According to DFT-r2SCAN, orthorhombic NbNiAs₂ [Pnma] has a width of the hyperbolic range of photon energy of 0.00 eV, a chroma C* of 3, a lightness L* of 74.2, a redness a* of 1, a yellowness b* of 3 and a least plasma energy over polarisations of 2.34 eV. According to r2SCAN+rVV10, ZrCu2Zn3 [P6/mmm] has a width of the hyperbolic range of photon energy of 0.00 eV, a chroma C* of 10, a lightness L* of 77, a redness a* of 5, a yellowness b* of 9 and a least plasma energy over polarisations of 4.06 eV. According to DFT-r2SCAN, hexagonal TiVGeC [P6₃mc] has a width of the hyperbolic range of photon energy of 0.00 eV, a chroma C* of 3, a lightness L* of 75, a redness a* of -1, a yellowness b* of 2 and a least plasma energy over polarisations of 3.74 eV. At the DFT-r2SCAN level, orthorhombic VNi₂P₃ [Pnma] shows a width of the hyperbolic range of photon energy of 0.00 eV, a chroma C* of 1, a lightness L* of 77, a redness a* of 0.00, a yellowness b* of 0.9 and a least plasma energy over polarisations of 1.37 eV. At the DFT-r2SCAN level, monoclinic PrNdSb₄ [C2/m] shows a width of the hyperbolic range of photon energy of 0.55 eV, a chroma C* of 3, a lightness L* of 71, a redness a* of 3, a yellowness b* of 1 and a least plasma energy over polarisations of 1.05 eV. According to DFT-r2SCAN, tetragonal Zr₅In₄Al [P4/m] has a width of the hyperbolic range of photon energy of 0.00 eV, a chroma C* of 3, a lightness L* of 73, a redness a* of 3, a yellowness b* of 0.0 and a least plasma energy over polarisations of 4.04 eV. At the r2SCAN+rVV10 level, tetragonal La₂InSb₄ [P4̄m2] shows a width of the hyperbolic range of photon energy of 0.00 eV, a chroma C* of 5, a lightness L* of 72.7, a redness a* of -3, a yellowness b* of -5 and a least plasma energy over polarisations of 1.52 eV. According to r2SCAN+rVV10, rhombohedral Hg₄In₅Te [R3̄m] has a width of the hyperbolic range of photon energy of 0.00 eV, a chroma C* of 1, a lightness L* of 89, a redness a* of 1, a yellowness b* of 0.0 and a least plasma energy over polarisations of 5.61 eV. According to DFT-r2SCAN, cubic Ho₆Cu₁₆Al₇ [Fm3̄m] has a width of the hyperbolic range of photon energy of 0.00 eV, a chroma C* of 7, a lightness L* of 80, a redness a* of 3, a yellowness b* of 6 and a least plasma energy over polarisations of 2.33 eV. According to DFT-r2SCAN, NbW4Si10 [I4/mmm] has a width of the hyperbolic range of photon energy of 0.00 eV, a chroma C* of 5, a lightness L* of 74.3, a redness a* of 0.00, a yellowness b* of -5 and a least plasma energy over polarisations of 2.30 eV. At the r2SCAN+rVV10 level, tetragonal Y₄CBi₂ [I4/mmm] shows a width of the hyperbolic range of photon energy of 0.00 eV, a chroma C* of 10, a lightness L* of 63, a redness a* of -2, a yellowness b* of -9 and a least plasma energy over polarisations of 2.70 eV. At the DFT-r2SCAN level, tetragonal TbMn₄Al₈ [I4/mmm] shows a width of the hyperbolic range of photon energy of 0.00 eV, a chroma C* of 3, a lightness L* of 79.1, a redness a* of -1, a yellowness b* of 2 and a least plasma energy over polarisations of 2.37 eV.